{"formula": "monoclinic HfO2 (001)", "sg": "P2_1/c, #14", "case": "7.9-Å-thick slab", "xc": "r2SCAN meta-GGA", "average nearest-neighbour interatomic distance [Å]": 1.987, "geometric slab thickness excluding atomic radii [Å]": 7.196, "closest atom–atom distance [Å]": 1.964}
{"formula": "wurtzite GaSb (11-20)", "case": "10.8-Å-thick slab", "xc": "DFT (PBEsol)", "average nearest-neighbour interatomic distance [Å]": 2.628, "geometric slab thickness excluding atomic radii [Å]": 9.072, "closest atom–atom distance [Å]": 2.604}